DFT results

Calculations on α-PbO2-like TiO2 with 2 Ti → La and 1 O vacancy per 8-formula-unit cell (lowest in energy of the arrangements tried, cell shape and volume relaxed) with HSE06 on r2SCAN+rVV10 geometries (remark: the same calculation in r2SCAN+rVV10 missed its lab check; the rutile cell is probably only metastable; the rutile cell is partly reconstructed; the α-PbO2-type cell is probably only metastable; the α-PbO2-type cell is partly reconstructed; these methods wrongly put other TiO2 phases below rutile; the α-PbO2-type cell's phonons weren't tested) yield an energy relative to rutile of -101.2 meV per formula unit.

Calculations on hydrogen interstitial defect in amorphous In-Ga-Zn oxide of metal composition In:Ga:Zn = 4:1:1 (averaged over sites) with r2SCAN meta-GGA (remark: a learned potential made the glass; not checked against measurements; in r2SCAN it would probably ionise first at some sites) yield a minimum single-hop migration barrier of H among metal sites, q = -1 of 0.86 eV.